{"compound": "RuO2", "space_group": "P4_2/mnm", "system": "cleavage along the (110) plane, tetragonal rutile structure, split between adjacent oxygen planes spaced 0.70 Å apart", "method": "r²SCAN", "remark": "alternating moments, which are left out, would lower it", "decohesion energy without relaxation at a separation of 1.05 Å beyond the equilibrium interplanar spacing [J m-2]": 2.452, "decohesion energy without relaxation at a separation of 1.4 Å beyond the equilibrium interplanar spacing [J m-2]": 2.840, "decohesion energy without relaxation at a separation of 1.9 Å beyond the equilibrium interplanar spacing [J m-2]": 3.114, "decohesion energy without relaxation at a separation of 2.6 Å beyond the equilibrium interplanar spacing [J m-2]": 3.261, "decohesion energy without relaxation at a separation of 3.6 Å beyond the equilibrium interplanar spacing [J m-2]": 3.322, "unrelaxed W_sep at large separation [J m-2]": 3.343}
{"compound": "Rh", "space_group": "Fm-3m", "system": "cleavage through a sheet of Cr on Rh sites in the (111) plane, 4.0 Cr per nm² or 1 per 4 primitive cells of the plane, neutral cell, cut between atomic planes 2.19 Å apart", "method": "r²SCAN", "remark": "r2SCAN probably overstates the clean faces' magnetism", "unrelaxed W_sep at large separation [J m-2]": 4.647}
{"compound": "Os", "space_group": "P6_3/mmc", "system": "cleavage along the (0001) plane, interlayer spacing 2.16 Å at the cleavage plane", "method": "r²SCAN", "decohesion energy without relaxation at a separation of 1.4 Å beyond the equilibrium interplanar spacing [J m-2]": 5.170, "decohesion energy without relaxation at a separation of 1.9 Å beyond the equilibrium interplanar spacing [J m-2]": 5.995, "decohesion energy without relaxation at a separation of 2.6 Å beyond the equilibrium interplanar spacing [J m-2]": 6.452, "decohesion energy without relaxation at a separation of 3.6 Å beyond the equilibrium interplanar spacing [J m-2]": 6.628, "unrelaxed W_sep at large separation [J m-2]": 6.674}
{"compound": "Bi", "space_group": "R-3m", "system": "cleavage along the (11-20) plane, A7 lattice, split between adjacent planes of atoms spaced 2.27 Å apart", "method": "r²SCAN", "decohesion energy without relaxation at a separation of 1.05 Å beyond the equilibrium interplanar spacing [J m-2]": 0.653, "decohesion energy without relaxation at a separation of 1.4 Å beyond the equilibrium interplanar spacing [J m-2]": 0.876, "decohesion energy without relaxation at a separation of 1.9 Å beyond the equilibrium interplanar spacing [J m-2]": 1.089, "decohesion energy without relaxation at a separation of 2.6 Å beyond the equilibrium interplanar spacing [J m-2]": 1.232, "decohesion energy without relaxation at a separation of 3.6 Å beyond the equilibrium interplanar spacing [J m-2]": 1.292, "unrelaxed W_sep at large separation [J m-2]": 1.310}
{"compound": "NbP", "space_group": "I4_1md", "system": "cleavage along the (001) plane, NbAs structure, interlayer spacing of 1.91 Å at the cleavage plane before separation, one face Nb-terminated and the other P-terminated", "method": "r²SCAN", "remark": "r2SCAN probably overstates the clean faces' magnetism", "decohesion energy without relaxation at a separation of 1.4 Å beyond the equilibrium interplanar spacing [J m-2]": 3.535, "decohesion energy without relaxation at a separation of 1.9 Å beyond the equilibrium interplanar spacing [J m-2]": 4.164, "decohesion energy without relaxation at a separation of 2.6 Å beyond the equilibrium interplanar spacing [J m-2]": 4.544, "decohesion energy without relaxation at a separation of 3.6 Å beyond the equilibrium interplanar spacing [J m-2]": 4.711, "unrelaxed W_sep at large separation [J m-2]": 4.810}
{"compound": "Mo2C", "space_group": "Pbcn", "system": "cleavage along the (001) plane, ζ-Fe2N-type (a < c < b), cleaved within a layer whose atoms are divided between the two surfaces, C termination on both", "method": "r²SCAN", "remark": "this cut was chosen for its relaxed work, and a flat one may break fewer bonds", "decohesion energy without relaxation at a separation of 1.4 Å beyond the equilibrium interplanar spacing [J m-2]": 5.493, "decohesion energy without relaxation at a separation of 1.9 Å beyond the equilibrium interplanar spacing [J m-2]": 6.545, "decohesion energy without relaxation at a separation of 2.6 Å beyond the equilibrium interplanar spacing [J m-2]": 7.141, "decohesion energy without relaxation at a separation of 3.6 Å beyond the equilibrium interplanar spacing [J m-2]": 7.377, "unrelaxed W_sep at large separation [J m-2]": 7.442}
{"compound": "MoSi2", "space_group": "I4/mmm", "system": "(001) cleavage with C occupying interstitial sites on the fracture plane, C11b-type structure, C coverage 2.44 nm⁻² (1 per 4 in-plane primitive cells), neutral supercell, cut across a 1.33 Å interplanar gap, both faces Si-terminated", "method": "r²SCAN", "decohesion energy without relaxation at a separation of 0.25 Å beyond the equilibrium interplanar spacing [J m-2]": 0.354, "decohesion energy without relaxation at a separation of 0.45 Å beyond the equilibrium interplanar spacing [J m-2]": 0.910, "decohesion energy without relaxation at a separation of 0.53 Å beyond the equilibrium interplanar spacing [J m-2]": 1.152, "decohesion energy without relaxation at a separation of 0.65 Å beyond the equilibrium interplanar spacing [J m-2]": 1.513, "decohesion energy without relaxation at a separation of 0.9 Å beyond the equilibrium interplanar spacing [J m-2]": 2.199, "decohesion energy without relaxation at a separation of 1.4 Å beyond the equilibrium interplanar spacing [J m-2]": 3.103}
{"compound": "BAs", "space_group": "F-43m", "system": "cleavage along the (111) plane, cleavage between adjacent B and As planes spaced 2.07 Å apart", "method": "r²SCAN", "decohesion energy without relaxation at a separation of 0.15 Å beyond the equilibrium interplanar spacing [J m-2]": 0.159, "decohesion energy without relaxation at a separation of 0.3 Å beyond the equilibrium interplanar spacing [J m-2]": 0.521, "decohesion energy without relaxation at a separation of 0.45 Å beyond the equilibrium interplanar spacing [J m-2]": 0.971, "decohesion energy without relaxation at a separation of 0.54 Å beyond the equilibrium interplanar spacing [J m-2]": 1.255, "decohesion energy without relaxation at a separation of 0.6 Å beyond the equilibrium interplanar spacing [J m-2]": 1.445, "decohesion energy without relaxation at a separation of 0.8 Å beyond the equilibrium interplanar spacing [J m-2]": 2.062}
{"compound": "Cu", "space_group": "Fm-3m", "system": "decohesion at a (111) layer of ruthenium atoms substituting for copper, 18.09 Ru atoms/nm² (1 per primitive in-plane cell), charge-neutral supercell, cleaved between atomic layers 2.06 Å apart", "method": "r²SCAN", "decohesion energy without relaxation at a separation of 0.25 Å beyond the equilibrium interplanar spacing [J m-2]": 0.347, "decohesion energy without relaxation at a separation of 0.45 Å beyond the equilibrium interplanar spacing [J m-2]": 0.848, "decohesion energy without relaxation at a separation of 0.65 Å beyond the equilibrium interplanar spacing [J m-2]": 1.389, "decohesion energy without relaxation at a separation of 0.9 Å beyond the equilibrium interplanar spacing [J m-2]": 1.985, "decohesion energy without relaxation at a separation of 1.4 Å beyond the equilibrium interplanar spacing [J m-2]": 2.798, "decohesion energy without relaxation at a separation of 2.2 Å beyond the equilibrium interplanar spacing [J m-2]": 3.381}
{"compound": "Ru", "space_group": "P6_3/mmc", "system": "decohesion at a (0001) layer of tantalum atoms substituting for ruthenium, Ta coverage 5.26 atoms nm⁻² or 1 per 3 primitive 1×1 cells, no net cell charge, cleavage through a 2.13 Å interlayer gap", "method": "r²SCAN", "decohesion energy without relaxation at a separation of 2.2 Å beyond the equilibrium interplanar spacing [J m-2]": 5.234, "unrelaxed W_sep at large separation [J m-2]": 5.748}
{"compound": "TaN", "space_group": "P-62m", "system": "cleavage along the (10-11) plane, ε structure, cut where adjacent planes are 0.53 Å apart, N outermost on both sides", "method": "r²SCAN", "remark": "r2SCAN probably overstates the clean faces' magnetism", "decohesion energy without relaxation at a separation of 1.4 Å beyond the equilibrium interplanar spacing [J m-2]": 4.825, "decohesion energy without relaxation at a separation of 1.9 Å beyond the equilibrium interplanar spacing [J m-2]": 5.365, "decohesion energy without relaxation at a separation of 2.6 Å beyond the equilibrium interplanar spacing [J m-2]": 5.677, "decohesion energy without relaxation at a separation of 3.6 Å beyond the equilibrium interplanar spacing [J m-2]": 5.822, "unrelaxed W_sep at large separation [J m-2]": 5.861}
{"compound": "Au", "space_group": "Fm-3m", "system": "cleavage through a sheet of Ni on Au sites in the (111) plane, 3.39 Ni per nm² or 1 per 4 primitive cells of the plane, neutral cell, cut between atomic planes 2.38 Å apart", "method": "r²SCAN", "unrelaxed W_sep at large separation [J m-2]": 2.140}
{"compound": "TiSi", "space_group": "Pnma", "system": "cleavage along the (011) plane, FeB-type structure, b < c < a setting, cleaved across a 0.62 Å interplanar gap, Si-terminated on both faces", "method": "r²SCAN", "remark": "r2SCAN probably overstates the clean faces' magnetism", "decohesion energy without relaxation at a separation of 1.05 Å beyond the equilibrium interplanar spacing [J m-2]": 2.751, "decohesion energy without relaxation at a separation of 1.4 Å beyond the equilibrium interplanar spacing [J m-2]": 3.519, "decohesion energy without relaxation at a separation of 1.9 Å beyond the equilibrium interplanar spacing [J m-2]": 4.077, "decohesion energy without relaxation at a separation of 2.6 Å beyond the equilibrium interplanar spacing [J m-2]": 4.315, "decohesion energy without relaxation at a separation of 3.6 Å beyond the equilibrium interplanar spacing [J m-2]": 4.445, "unrelaxed W_sep at large separation [J m-2]": 4.508}